With LDA, we obtain for NiPtFe6 (P-6m2, no. 187) a net magnetic moment of 2.11 μB/atom.
Calculations on MnS2(001) (Pa-3, no. 205) (5.4-Å-thick slab) with PBEsol yield a net magnetic moment of 1.00 μB/atom.
Calculations on gamma′-Co3Ti with AM05 yield a net magnetic moment of 0.62 μB/atom.
Calculations on the (100) surface of MgNiF4 (Cmmm) (9.9 Å film) with PBEsol yield a net magnetic moment of 0.33 μB/atom.
Calculations on Ni8PdPtCo2 (Pm, no. 6) with PBE yield a net magnetic moment of 0.79 μB/atom.
Calculations on NiPtCo(010) (Imm2, no. 44) (8.9-Å-thick slab) with PBEsol yield a net magnetic moment of 1.01 μB/atom.
With LDA, we obtain for MnCaO3(100) (Pnma, no. 62) (5.3-Å-thick slab) (remark: not the ground state) a net magnetic moment of 0.60 μB/atom.
With PBE, we obtain for beta-Co a net magnetic moment of 1.64 μB/atom. Experiment gives Co (Fm-3m) a saturation moment per atom of 1.7 μB (close-packed cubic).